DFT results

Task: estimate the r²SCAN, for its lowest face result for La3Mg3HfTaO12 in Ia-3.
Answer: surface energy 1.42 J m-2

Task: estimate the r²SCAN+U, for its lowest face result for monoclinic YCuO2 in P21/m, no. 11.
Answer: surface energy 0.37 J m-2 and surface IP 5.15 eV

Q: What does r²SCAN, for its lowest face give for Ti5HgPbB8 in P3m1?
A: The surface energy is 0.33 J m-2 and the WF is 4.58 eV.

Q: What does r²SCAN, for its lowest face give for delta-hafnium nitride?
A: The surface energy is 1.67 J m-2 and the WF is 2.11 eV.
As measured, it has a work function of 3.7 eV.

Task: estimate the r²SCAN+rVV10, for its lowest face result for La9C56 in C2/m.
Answer: surface energy 0.40 J m-2 and WF 2.01 eV

Q: What does r²SCAN+rVV10, for its lowest face give for NaNb8In in P4/nmm?
A: The surface energy is 0.33 J m-2 and the WF is 3.07 eV.

Task: estimate the r²SCAN+U, for its lowest face result for monoclinic Ba2NiPtO6 in P21/m, no. 11.
Answer: surface energy 0.60 J m-2 and surface IP 3.82 eV

Task: estimate the r²SCAN, for its lowest face result for monoclinic Ti9Si5Te2 in P21/c, no. 14.
Answer: surface energy 0.27 J m-2 and WF 4.05 eV

Task: estimate the r²SCAN, for its lowest face result for NaNbO3 in P-1.
Answer: surface energy 0.28 J m-2 and surface IP 5.98 eV

Q: What does r²SCAN, for its lowest face give for rhombohedral Sc5Ti2B8C2H2 in R-3m, no. 166?
A: The surface energy is 0.48 J m-2 and the WF is 4.34 eV.

Task: estimate the r²SCAN, for its lowest face result for AgTaO3 in R-3.
Answer: surface energy 0.41 J m-2 and surface IP 5.56 eV

Task: estimate the r²SCAN, for its lowest face result for trigonal KNaLa16Ge8Te9 in P3m1, no. 156.
Answer: surface energy 0.08 J m-2

Q: What does r²SCAN+rVV10, for its lowest face give for PbSi2O6 in P-31m?
A: The surface energy is 1.56 J m-2 and the surface IP is 7.48 eV.

Q: What does r²SCAN, for its lowest face give for full-Heusler ScPd2Sn?
A: The surface energy is 1.21 J m-2 and the WF is 4.01 eV.

Task: estimate the r²SCAN, for its lowest face result for trigonal Zr16Co2As17 in P-3m1, no. 164.
Answer: surface energy 0.30 J m-2 and WF 5.80 eV

Q: What does r²SCAN+rVV10, for its lowest face give for Nd4TeSe5 in I-4 (remark: 4f levels left out)?
A: The surface energy is 0.70 J m-2 and the surface IP is 4.82 eV.

Q: What does PBEsol, for its lowest face give for orthorhombic CsSrMnCrN4 in Pbcm, no. 57?
A: The surface energy is 0.11 J m-2 and the WF is 1.13 eV.

Task: estimate the r²SCAN, for its lowest face result for NiRu3Os6Cu6Zn2H2 in P3m1.
Answer: surface energy 0.25 J m-2 and WF 5.18 eV

Task: estimate the r²SCAN, for its lowest face result for Nb4SeS in P4mm.
Answer: surface energy 0.09 J m-2 and WF 4.07 eV

Task: estimate the r²SCAN+rVV10, for its lowest face result for K2Zn2Al7P9 in Imm2.
Answer: surface energy 0.30 J m-2 and surface IP 1.85 eV

Q: What does r²SCAN, for its lowest face give for tetragonal KSrTiTaN4 in P4/nmm, no. 129?
A: The surface energy is 0.34 J m-2 and the WF is 2.28 eV.

Q: What does r²SCAN+rVV10, for its lowest face give for tetragonal BaTa26W20As4 in P4/mmm, no. 123?
A: The surface energy is 0.86 J m-2 and the WF is 2.06 eV.

Q: What does r²SCAN+rVV10, for its lowest face give for tetragonal CsCaSb in P4/nmm, no. 129?
A: The surface energy is 0.19 J m-2 and the surface IP is 2.45 eV.